Simulation summary

With r²SCAN on HSE06 geometries, we obtain for the Zr-W pair (Zr_{Hf}–W_{Hf}) in monoclinic HfO2 (charge 0, spin 1, about C1 symmetry, nucleus: Zr with 7 O at 2.04 to 2.27 Å, part of the defect, 3.91 Å from the atom with the most spin) a local spin population from Voronoi analysis of 0.019 electrons.

Calculations on Ge on Si's site next to vanadium (V, which isn't a vacancy) on Si's site in 4H-SiC (P63mc) (4H polytype, charge 0, spin 1/2, on the hexagonal site of Si and the quasi-cubic site of Si, about Cs symmetry, nucleus: Si with 4 C at 1.87 to 1.89 Å, 3.05 Å from the atom with the most spin, mean of 2 alike) with DD-PBE0 on HSE06 geometries yield a local spin population from Voronoi analysis of 0.008 electrons.